Computed values

* Ca6In2NF (Fm-3m): r²SCAN (remark: the magnetic order is undecided) magnetic moment 0.06 μ_B/atom
* LiCuO2 (Pnma): r²SCAN magnetic moment 0.00 μ_B/atom
* RhSiAsP (P21): r²SCAN magnetic moment 0.00 μ_B/atom
* CsHf3ZrN5 (Pm): r2SCAN+rVV10 magnetic moment 0.00 μ_B/atom
* Sc6TaTe7I7 (R32): optB86b-vdW (remark: the magnetic order is undecided) magnetic moment 0.10 μ_B/atom
* YFe3Co2 (P6/mmm): r²SCAN magnetic moment 1.80 μ_B/atom
* Ca6SnO8 (Fm-3m): HSE06 magnetic moment 0.00 μ_B/atom
* Y2O2(SO4) (C2/c): r2SCAN+rVV10 magnetic moment 0.00 μ_B/atom
* SiS2 (Pna21): r2SCAN+rVV10 magnetic moment 0.00 μ_B/atom
* TiTaAl2 (Pmmn): r²SCAN magnetic moment 0.00 μ_B/atom
* Cs2Sc15In14Te31 (R3): r2SCAN+rVV10 magnetic moment 0.00 μ_B/atom
* HfTiHSe (P4/nmm): r2SCAN+rVV10 magnetic moment 0.00 μ_B/atom
* CsCuPd3Se4 (P3m1): r2SCAN+rVV10 magnetic moment 0.00 μ_B/atom
* γ-Y2Si2O7 (P21/c): r²SCAN magnetic moment 0.00 μ_B/atom
* GdCd7Zn8AsTe7Se8 (R3m): r2SCAN+rVV10 (remark: the magnetic order is undecided) magnetic moment 0.22 μ_B/atom
* BiSb (R3m): r2SCAN+rVV10 magnetic moment 0.00 μ_B/atom